| Compound | Space group | Method | Result |
|---|---|---|---|
| GdBi | Fm-3m | r²SCAN+rVV10 | states at the Fermi level per eV per atom of its element (Gd 5d) 0.13; states at the Fermi level per eV per atom of its element (Gd 4f) 0.022; states at the Fermi level per eV per atom of its element (Bi 6s) 0.00; states at the Fermi level per eV per atom of its element (Bi 6p) 0.082 |
| MgZrIrGa | F4̄3m, cubic | HSE06 | calculated band gap 0.00 eV |